DFT results

1. amorphous Al2O3 with 7.2 OH per nm², reaction SnCl4 → SnCl3* + Cl*, 1.11 nm² cell: r2SCAN+rVV10 (remark: one patch of a glass that a learned potential made; other bonds change too; the slab has a lower form) dTS(Sn–O) of the bond formed in the reaction 2.39 Å, dTS(Cl–Al) of the bond formed in the reaction 2.16 Å, dTS(Sn–Cl) of the bond cleaved in the reaction 3.52 Å, lower bound on ν_imag of the transition state 45 1/cm